According to HSE06 on r2SCAN geometries, an In atom (bonded to 5 O; 3.65 Å from the defect) at an O vacancy (charge 0; the missing O was bonded to 1 In, 1 Ga and 1 Zn; nearest metals In at 1.6 Å, Ga at 1.7 Å, Zn at 1.8 Å, In at 3.7 Å and Zn at 4.0 Å) in amorphous InGaZnO4 with a low mass density of 4.75 g cm⁻³ (remark: such values missed their lab check, which had only other elements; a learned potential made the glass) has a quadrupole coupling C_Q of ¹¹⁵In of -160 MHz.